Computed values

## the reaction CH3OH* → CH3O* + H* on Ru(10-15) precovered with 2.4 Me-amd per nm², 1.69 nm² cell, Me-amd: N,N'-dimethylacetamidinate
rev-vdW-DF2 results
remark: not checked against measurements
ΔE of reaction with adsorbates at infinite separation: -0.55 eV

## decomposition of surface-bound CHCOH to surface-bound CCOH and hydrogen adatom on Ir(100)
optB88-vdW//rev-vdW-DF2 results
remark: not checked against measurements
ΔE of reaction with adsorbates at infinite separation: 0.45 eV

## the reaction SiClI* → SiI* + Cl* on Si-terminated HfSi(210) (axes b < c < a)
r2SCAN+rVV10//rev-vdW-DF2 results
remark: not checked against measurements
ΔE of reaction with adsorbates at infinite separation: -0.28 eV

## bare MgO(100) slab, etch step COF2(g) → COF (on 1 Mg and 1 O) + F (on 2 Mg), with the surface's Mg-O parted (COF2 breaking its C-F bond), A_cell = 1.41 nm²
HSE06-D3(BJ)//r2SCAN+rVV10 results
remark: not checked against measurements; the product is barely a minimum
E_rxn (product minus isolated reactants): -0.73 eV

## HfAl2O5 with an amorphous structure, reaction Hf-O + H2 → Hf-H + H-O of one molecule with one Hf-O bond, lowest-lying among such bonds considered
r2SCAN on r2SCAN+rVV10 geometries results
remark: the same calculation in r2SCAN+rVV10 missed its lab check on reaction energies; a learned potential made the glass; the search is unsure in glasses with a metal; the attacked bond doesn't fully break
overall reaction energy from the free gas molecule and guest-free glass to the product (negative if downhill): 0.64 eV

## Si0.5Ge0.5(100)-(2×1):H (one H per dimer atom), etch step (*Ge)(*Si)GeH2 + H(g) → (*Ge)GeH3 + *Si• (H• breaking the Ge-Si back bond, from the Ge side; once the site has reacted with 1 H2), at a site with one Ge that starts bonded to H at 1.53, H at 1.54, Si at 2.39 and Ge at 2.43 Å, whose 2.39 Å bond breaks, 1.22 nm² cell
rev-vdW-DF2//r2SCAN+rVV10 results
remark: not checked against measurements; one random arrangement of the alloy
E_rxn (product minus isolated reactants): -1.06 eV

## surface reaction SiBrCl3* → SiCl3* + Br* over ZrSi2(021), Si-terminated, axes c < a < b
optB88-vdW//rev-vdW-DF2 results
remark: not checked against measurements
ΔE of reaction with adsorbates at infinite separation: -1.74 eV

## reaction Cu(hfac)* + H* → Cu* + Hhfac* on Al/Cu-terminated θ-CuAl2(101), Hhfac: hexafluoroacetylacetone (enol), hfac: hexafluoroacetylacetonate
optB88-vdW//rev-vdW-DF2 results
remark: this method puts whole depositions too far uphill
ΔE of reaction with adsorbates at infinite separation: 0.54 eV

## fluorinated α-Al2O3(0001) with 10.2 F/nm², ligand transfer F* + AlCl(CH3)2 → CH3* + AlFCl(CH3), which hands CH3 to a top Al atom (originally bonded to 2 O and 2 F; already with 2 CH3 in place of as many F), 1.37 nm² slab cell
ωB97M-V//r2SCAN+rVV10 results
remark: not checked against measurements; other bonds change too; the product has a lower form; the starting surface has a lower form
E_rxn, isolated reactants to isolated products: 3.24 eV
E_des(product): 2.57 eV

## the reaction CH3CH2OH* → CH3CHOH* + H* on Rh(111) precovered with 1.9 (MeCp) per nm², 1.57 nm² cell
rev-vdW-DF2 results
remark: not checked against measurements
ΔE of reaction with adsorbates at infinite separation: -0.09 eV

## the reaction CCC* → C2* + C* on Al/Ru-terminated RuAl(110)
r2SCAN+rVV10//rev-vdW-DF2 results
remark: not checked against measurements; the slab's lower magnetic state isn't used
ΔE of reaction with adsorbates at infinite separation: -0.37 eV

## decomposition of adsorbed CHCHC to adsorbed CHC and adsorbed CH on Si/Ti-terminated Ti5Si3(0001)
rev-vdW-DF2 results
remark: not checked against measurements; the program warned about an electronic state
ΔE of reaction with adsorbates at infinite separation: -0.87 eV

## Si(110) with a single hydrogen atom chemisorbed on each first-layer silicon atom, etch step (*Si)(*SiH)2SiH + F2(g) → (*Si)(*SiH)2SiF + HF(g) (F2 replacing H), A_cell = 1.25 nm²
HSE06-D3(BJ)//r2SCAN+rVV10 results
remark: not checked against measurements; the molecule's second half may instead land elsewhere or escape
relative energy of the adsorbed product state (separated reactants = 0): -6.75 eV
E_des of the gaseous product: 0.10 eV

## the reaction HF* → F* + H* on Si-terminated Mo3Si(110) precovered with 8.9 F per nm², 1.35 nm² cell
rev-vdW-DF2 results
remark: not checked against measurements; the surface itself rearranges
ΔE of reaction with adsorbates at infinite separation: -0.41 eV

## hydrogenated amorphous silicon carbide (a-SiC:H, 42 at.% H, Si40C44H60 cell), reaction Si-Si + HBr → Si-Br + H-Si of one molecule with one Si-Si bond, lowest-lying among such bonds considered
r2SCAN+rVV10 results
remark: this method missed its lab check on reaction energies; the glass is a bond-switching model
overall reaction energy from the free gas molecule and guest-free glass to the product (negative if downhill): -0.41 eV

## scission of surface-bound SiF2CH3 into surface-bound CH3 and SiF2 on Pt(111)
optB88-vdW//rev-vdW-DF2 results
remark: not checked against measurements
ΔE of reaction with adsorbates at infinite separation: -0.32 eV

## dissociation of adsorbed SiH3SiH2 into adsorbed SiH3 and SiH2 on Ni/Si-terminated NiSi(010) (lattice parameters b < a < c)
rev-vdW-DF2 results
remark: not checked against measurements; a pose with a barely broken bond is lower
ΔE of reaction with adsorbates at infinite separation: -0.41 eV

## Ge(001)-(2×1) with no spectator adsorbates around the reaction site, reaction CH2* → CH* + H* (decomposition of an adsorbed fragment; the group's H moves to a surface Ge atom that is bonded to its site) bridging neighbouring atoms of two dimers in one row (Ge and Ge), in-plane supercell area 2.56 nm²
r2SCAN+rVV10 results
remark: not checked against measurements; other bonds change too; the surface rearranged as it relaxed
reaction energy: 0.67 eV

## surface reaction CH3CH2OH_ads → CH3CH2O_ads + H_ads on Mo(110) with 10.7 × 10¹⁴ cm⁻² of preadsorbed O, slab cell with a surface area of 1.12 nm²
RPBE//rev-vdW-DF2 results
remark: not checked against measurements; the layer rearranges into a lower form than its reference; the layer has a lower arrangement that the search missed
ΔE of reaction with adsorbates at infinite separation: -0.90 eV

## the reaction CH3CC* → CH2CC* + H* on Al-terminated NiAl(100)
r2SCAN+rVV10//rev-vdW-DF2 results
remark: not checked against measurements
ΔE of reaction with adsorbates at infinite separation: -0.38 eV

## amorphous Si36F8O68 representing fluorosilicate glass (SiOF) with 7 at.% F, reaction Si-O + H2S → Si-SH + H-O of one molecule with one Si-O bond, average of 3 typical bonds
r2SCAN+rVV10 results
remark: this method missed its lab check on reaction energies; the glass is a bond-switching model; at some sites the attacked bond doesn't fully break
overall reaction energy from the free gas molecule and guest-free glass to the product (negative if downhill): 1.23 eV

## a-SiOC (9 at.% C, H-free, Si42C10O64 supercell), reaction Si-O + H2S → Si-SH + H-O of one molecule with one Si-O bond, average of 3 typical bonds
PBE0-D3(BJ) on r2SCAN+rVV10 geometries results
remark: the same calculation in r2SCAN+rVV10 missed its lab check on reaction energies; the glass is a bond-switching model
overall reaction energy from the free gas molecule and guest-free glass to the product (negative if downhill): 1.29 eV

## TaNI3* dissociation to TaNI2* + I* over ε-TaN(10-11) with N termination
r2SCAN+rVV10//rev-vdW-DF2 results
remark: this method puts whole depositions too far uphill
ΔE of reaction with adsorbates at infinite separation: -0.67 eV

## CaMgSi2O6 with an amorphous structure, reaction Si-O + HF → Si-F + H-O of one molecule with one Si-O bond, one scissile bond of 1.91 Å chosen for a low-energy product, 5 O around the attacked Si, 2 Si and 1 Mg around the leaving O at 93° and 138° to the scissile bond
rev-vdW-DF2 on r2SCAN+rVV10 geometries results
remark: the same calculation in r2SCAN+rVV10 missed its lab check on reaction energies; a learned potential made the glass; other bonds change too; the search is unsure in glasses with a metal; the molecule splits at another bond first
overall reaction energy from the free gas molecule and guest-free glass to the product (negative if downhill): -1.16 eV

## a-SiOCN (11 at.% H, Si40O40N18C10H14 supercell), reaction Si-C + HCl → Si-Cl + H-C of one molecule with one Si-C bond, one 2.03 Å Si–C bond chosen for a low transition state, attacked Si bonded to 1 O, 1 N and 2 C, leaving C bonded to 4 Si at 99°, 115° and 116° to the bond
PBE0-D3(BJ) on r2SCAN+rVV10 geometries results
remark: the same calculation in r2SCAN+rVV10 missed its lab check on reaction energies; the glass is a bond-switching model
overall reaction energy from the free gas molecule and guest-free glass to the product (negative if downhill): -0.07 eV

## a-Si2N2O with coverages of 1.7 nm⁻² for NH2, 3.4 nm⁻² for OH and 3.4 nm⁻² for NH, etch step (*NH)2(*O)Si(OH) + HF(g) + H2O(g) → (*NH)2SiF(OH) + *OH + H2O(g) (HF breaking the Si-O back bond, with H2O as the proton's relay), attack on the 1.66 Å bond of the Si with pre-reaction bonds to O (1.62, 1.66 Å) and N (1.70, 1.73 Å), in a cell of 1.18 nm²
rev-vdW-DF2//r2SCAN+rVV10 results
remark: not checked against measurements; its edge-sharing tetrahedra may be unusually reactive; one patch of a glass that a learned potential made; one site of one small amorphous model; the surface is metastable, as it has a lower form
E(separated products) − E(separated reactants): -0.76 eV
relative energy of the adsorbed product state (separated reactants = 0): -1.32 eV
E_des of the gaseous product: 0.55 eV

## β-Si3N4(0001) with 6.0 NH2 and 6.0 NH per nm², etch step F2(g) → 2 F (near the surface, with no covalent bond to it), with none of the surface's bonds parted, where those two aren't free atoms, but lie 2.0 Å apart as the molecule's anion (the first reaction of F2 near the Si-N back bond of (*N)2SiF2; once the site has reacted with 1 HF; the site also has a dative bond to *NH2), 1.50 nm² cell
RPBE//r2SCAN+rVV10 results
remark: not checked against measurements; its electronic state is in doubt; the gas has taken charge in one state, which semilocal DFT tends to put too low
energy change from the separated reactants to the product: -1.24 eV

## reaction Hf(N(CH3)2)3(Cp)* + H* → Hf(N(CH3)2)2(Cp)* + HN(CH3)2* on Hf/N-terminated HfN(100)
optB88-vdW//rev-vdW-DF2 results
remark: this method puts whole depositions too far uphill
ΔE of reaction with adsorbates at infinite separation: -0.37 eV

## the reaction Cu(hfac)(vtms)* → Cu(vtms)* + hfac* on Al/Cu-terminated η2-CuAl(001) (axes b < c < a), hfac: hexafluoroacetylacetonate, vtms: vinyltrimethylsilane, SiC5H12
r2SCAN+rVV10//rev-vdW-DF2 results
remark: this method puts whole depositions too far uphill
ΔE of reaction with adsorbates at infinite separation: -0.29 eV

## the reaction Ti(CH3)Cl3* + AlI2* → Ti(CH3)Cl2* + AlClI2* on Al-terminated Al3Ti(110)
optB88-vdW//rev-vdW-DF2 results
remark: this method puts whole depositions too far uphill
ΔE of reaction with adsorbates at infinite separation: 0.28 eV

## α-cristobalite SiO2(101) with 4.9 single silanols per nm², reaction O-SiH2(NHtBu)* + HCOOH → O-SiH2(O2CH)* + tBuNH2 (co-reactant's ligand exchange; following O-H* + SiH2(NHtBu)2 → O-SiH2(NHtBu)* + tBuNH2; the grafted Si is bonded to one O of the surface), 1.63 nm² cell
HSE06-D3(BJ)//r2SCAN+rVV10 with a ωB97M-V cluster correction results
remark: not checked against measurements; the by-product is still bonded
relative energy of the adsorbed product state before desorption (separated reactants = 0): -0.37 eV
ΔE_des (gaseous product): 0.38 eV

## adsorbate-free AlN(10-10), reaction GaCl3(g) → GaCl2* + Cl* (dissociative adsorption; GaCl2 goes to the N atom and Cl to the Al atom) at two top atoms that face each other across a trough (bare Al and bare N), in-plane supercell area 1.23 nm²
HSE06-D3(BJ)//r2SCAN+rVV10 results
remark: not checked against measurements; other bonds change too
energy change on going from the separated reactants to the product: -4.07 eV